[DFT-r2SCAN] LaRuGeF [P4/nmm]: mean Bader charge (La) = 1.90 e, mean Bader charge (Ru) = -0.64 e, mean Bader charge (Ge) = -0.40 e, mean Bader charge (F) = -0.86 e
[DFT-r2SCAN] triclinic Cu7GaAl4 intermetallic [P-1, triclinic]: mean Bader charge (Cu) = -0.72 e, mean Bader charge (Ga) = -0.13 e, mean Bader charge (Al) = 1.29 e
[r2SCAN+U] orthorhombic Cu2NiTeO6 [I2_12_12_1, orthorhombic]: electron density of states mass = 4.0 m_e, effective density of conduction states at 300 K = 2e+20 per cm³, distance to the next conduction band of its spin = 0.06 eV, distance to the conduction bottom of the other spin = 0.07 eV, hole mass = 8.0 m_e, hole density of states mass = 5.1 m_e
[DFT-r2SCAN] HfZrBi [P4/nmm]: states at Fermi level with spin-orbit coupling = 0.69 per eV per atom
[DFT-r2SCAN] rhombohedral sodium indium selenide NaInSe2 [R-3m, rhombohedral]: electron density of states mass = 0.81 m_e, effective density of conduction states at 300 K = 1.8e+19 per cm³, distance to the next conduction band = 2.70 eV, hole mass = 0.74 m_e, hole density of states mass = 4.2 m_e, effective density of valence states at 300 K = 2.2e+20 per cm³
[r2SCAN+rVV10] hexagonal potassium mercury arsenide KHgAs [P6_3/mmc, hexagonal]: states at Fermi level with spin-orbit coupling = 0.01 per eV per atom
[DFT-r2SCAN] MnV3S8 [P63mc]: magnetisation = 0.32 T, spin polarisation at Fermi level = 99 %
[DFT-r2SCAN] quaternary Heusler MnFeCoGa [F-43m]: interband ε2 (3 eV) = 20, interband ε2 (5 eV) = 7.9
[DFT-r2SCAN] monoclinic Ba8Mg2Au intermetallic [C2/m, monoclinic]: elastic constant (C46) = 1.4 GPa
[r2SCAN+rVV10] orthorhombic lithium scandium telluride LiSc2Te3 [Immm, orthorhombic]: mean Bader basin volume (Li) = 4.0 Å³, mean Bader basin volume (Sc) = 12.2 Å³, mean Bader basin volume (Te) = 40.9 Å³
[DFT-r2SCAN] tetragonal lithium silver gallium selenide LiAgGa2Se4 [I-4, tetragonal]: electron density of states mass = 0.18 m_e, effective density of conduction states at 300 K = 2e+18 per cm³, distance to the next conduction band = 1.34 eV, hole mass = 1.1 m_e, hole density of states mass = 1.4 m_e, effective density of valence states at 300 K = 4.1e+19 per cm³
[DFT-r2SCAN] orthorhombic MgPdIn4 intermetallic [Cmcm, orthorhombic]: absorption of a small sphere in water (400 to 700 nm) = 9.4 μm²/μm³, absorption of a small sphere in water (700 to 1350 nm) = 2.5 μm²/μm³
[DFT-r2SCAN] trigonal La6FeGe2S14 [P3, trigonal]: elastic constant (C11) = 92.9 GPa, elastic constant (C12) = 53.6 GPa, elastic constant (C13) = 46.4 GPa, elastic constant (C33) = 94.3 GPa, elastic constant (C44) = 36.9 GPa, elastic constant (C14) = -1.5 GPa
[DFT-r2SCAN] monoclinic yttrium nickel gallium germanide Y4Ni2GaGe4 [C2/m, monoclinic]: states at the Fermi level = 0.32 per eV per atom
[r2SCAN+rVV10] trigonal iron tantalum sulfide FeTa2S4 [P-3m1, trigonal]: states at Fermi level with spin-orbit coupling = 0.30 per eV per atom, cohesive energy with spin-orbit coupling = 5.73 eV/atom
[DFT-r2SCAN] tetragonal La2CuCdAs2O2 [P-4m2, tetragonal]: states at the Fermi level = 0.22 per eV per atom
[DFT-r2SCAN] orthorhombic cesium lithium lanthanum selenide CsLiLa2Se4 [Cmcm, orthorhombic]: r2SCAN gap without the coupling = 2.05 eV
[r2SCAN+rVV10] Ni2Te3 [R-3m]: plasma frequency = 4.00 eV, rms Fermi velocity = 5.17 ×10⁵ m/s, resistivity times mean free path = 17.0 ×10⁻¹⁶ Ω m², lowest plasma frequency = 2.87 eV, highest plasma frequency = 4.46 eV, resistivity times mean free path along best axis = 14.0 ×10⁻¹⁶ Ω m²
[DFT-HSE06] rhombohedral BaSrNF [R3m, rhombohedral]: theoretical band gap = 2.81 eV
[r2SCAN+rVV10] tetragonal actinium tantalum sulfide AcTaS4 [I4_1/amd, tetragonal]: volume = 29.8 Å³ per atom
[r2SCAN+rVV10] monoclinic AgOs2O2Br6 [Cm, monoclinic]: interband ε2 (3 eV) = 3.4, interband ε2 (5 eV) = 5.2
[DFT-r2SCAN] monoclinic MnNi8Al2 intermetallic [C2/m, monoclinic]: mean Bader basin volume (Mn) = 10.2 Å³, mean Bader basin volume (Ni) = 12.8 Å³, mean Bader basin volume (Al) = 5.3 Å³
[r2SCAN+rVV10] triclinic cerium cobalt bromide Ce6CoBr10 [P-1, triclinic]: electrons per atom (filled shells, Ce 5d) = 1.8, band centre from the valence band top (filled shells, Ce 5d) = -3.10 eV, electrons per atom (filled shells, Ce 4f) = 1.2, band centre from the valence band top (filled shells, Ce 4f) = -0.63 eV, electrons per atom (filled shells, Co 3d) = 7.7, band centre from the valence band top (filled shells, Co 3d) = -2.12 eV
[DFT-r2SCAN] orthorhombic Ta4W3Ir intermetallic [Pmmm, orthorhombic]: states at the Fermi level per eV per atom of its element (Ta 5d) = 0.31, states at the Fermi level per eV per atom of its element (W 5d) = 0.55, states at the Fermi level per eV per atom of its element (Ir 5d) = 0.44